Calculated properties

Formula  Space group  Functional  Result
PtSc7Br12  R-3  r2SCAN+rVV10 shifted to the HSE06 gap  direct contribution to the absorption coefficient at 589 nm 15 per μm
Rb2RuBr2Cl4  I4/mmm  r2SCAN+rVV10 shifted to the HSE06 gap  direct contribution to the absorption coefficient at 589 nm 0.58 per μm
orthorhombic PdNa2Se2  Immm  r2SCAN shifted to the HSE06 gap  direct contribution to the absorption coefficient at 589 nm 12 per μm
monoclinic AgLiBr4  C2/c  r2SCAN+rVV10 shifted to the HSE06 gap  direct contribution to the absorption coefficient at 589 nm 42 per μm
triclinic C14H18N2S6  P-1  r2SCAN+rVV10 shifted to the HSE06 gap  direct contribution to the absorption coefficient at 589 nm 36 per μm
Na3PaPu2N6  C2/m  r2SCAN shifted to the HSE06 gap  direct contribution to the absorption coefficient at 589 nm 34 per μm
monoclinic RuAgCsCl6  C2  r2SCAN+rVV10 shifted to the HSE06 gap  direct contribution to the absorption coefficient at 589 nm 20 per μm
orthorhombic Bi2TeS5  Cmcm  r2SCAN+rVV10 shifted to the HSE06 gap  direct contribution to the absorption coefficient at 589 nm 19 per μm
monoclinic CuS2Br  P2_1/c  r2SCAN+rVV10 shifted to the HSE06 gap  direct contribution to the absorption coefficient at 589 nm 12 per μm
tetragonal HgRb2SeBr6  I4/mmm  r2SCAN+rVV10 shifted to the HSE06 gap  direct contribution to the absorption coefficient at 589 nm 16 per μm
C26H20N2O4S4  P-1  r2SCAN+rVV10 shifted to the HSE06 gap  direct contribution to the absorption coefficient at 589 nm 23 per μm
tetragonal PdLa2O2  I4/mmm  r2SCAN shifted to the HSE06 gap  direct contribution to the absorption coefficient at 589 nm 25 per μm
monoclinic TiRb2I4Cl2  C2/m  r2SCAN+rVV10 shifted to the HSE06 gap  direct contribution to the absorption coefficient at 589 nm 6.4 per μm
AuS2Cl2  P-1  r2SCAN+rVV10 shifted to the HSE06 gap  direct contribution to the absorption coefficient at 589 nm 33 per μm
cubic ReCeRa2O6  Fm-3m  r2SCAN+U shifted to the HSE06 gap  direct contribution to the absorption coefficient at 589 nm 32 per μm; limiting efficiency of a 0.5-micrometre-thick solar cell based on the direct absorption spectrum 27.4 %
trigonal Cu2NaK3F9  P-3m1  r2SCAN shifted to the HSE06 gap  direct contribution to the absorption coefficient at 589 nm 10 per μm; limiting efficiency of a 0.5-micrometre-thick solar cell based on the direct absorption spectrum 17.7 %
tetragonal Re2Rb3OBr10  I4/mmm  r2SCAN+rVV10 shifted to the HSE06 gap  direct contribution to the absorption coefficient at 589 nm 4.3 per μm; limiting efficiency of a 0.5-micrometre-thick solar cell based on the direct absorption spectrum 20.5 %
rhombohedral MoMg3H6  R-3  r2SCAN shifted to the HSE06 gap  direct contribution to the absorption coefficient at 589 nm 22 per μm
monoclinic VSrN2  P2_1/c  r2SCAN shifted to the HSE06 gap  direct contribution to the absorption coefficient at 589 nm 25 per μm
monoclinic WAgBa2O6  C2/m  r2SCAN shifted to the HSE06 gap  direct contribution to the absorption coefficient at 589 nm 75 per μm
rhombohedral HgNa4As2  R-3m  r2SCAN+rVV10 shifted to the HSE06 gap  direct contribution to the absorption coefficient at 589 nm 4.3 per μm
trigonal IrKIO6  P312  r2SCAN shifted to the HSE06 gap  direct contribution to the absorption coefficient at 589 nm 14 per μm
orthorhombic CuNa2P  Cmcm  r2SCAN shifted to the HSE06 gap  direct contribution to the absorption coefficient at 589 nm 35 per μm
triclinic Ag2LiIBr6  P1  r2SCAN+rVV10 shifted to the HSE06 gap  direct contribution to the absorption coefficient at 589 nm 33 per μm
BaRu(AsO4)2  P-3  r2SCAN shifted to the HSE06 gap  direct contribution to the absorption coefficient at 589 nm 14 per μm
triclinic C24H24I2S2Si2  P-1  r2SCAN+rVV10 shifted to the HSE06 gap  direct contribution to the absorption coefficient at 589 nm 12 per μm
trigonal PuScRbCl6  P-31c  r2SCAN+rVV10 shifted to the HSE06 gap  direct contribution to the absorption coefficient at 589 nm 8.5 per μm; limiting efficiency of a 0.5-micrometre-thick solar cell based on the direct absorption spectrum 24.4 %
monoclinic TiY4O4Se4  C2/m  r2SCAN shifted to the HSE06 gap  direct contribution to the absorption coefficient at 589 nm 7.2 per μm
monoclinic PtAgF6  C2/m  r2SCAN shifted to the HSE06 gap  direct contribution to the absorption coefficient at 589 nm 35 per μm
orthorhombic AuRb3Ge4  Pmmn  r2SCAN shifted to the HSE06 gap  direct contribution to the absorption coefficient at 589 nm 24 per μm; limiting efficiency of a 0.5-micrometre-thick solar cell based on the direct absorption spectrum 26.5 %
triclinic Mn3CrSn2P6O24  P1  r2SCAN+U shifted to the HSE06 gap  direct contribution to the absorption coefficient at 589 nm 3.2 per μm
Au2SeCl2  P-1  r2SCAN+rVV10 shifted to the HSE06 gap  direct contribution to the absorption coefficient at 589 nm 53 per μm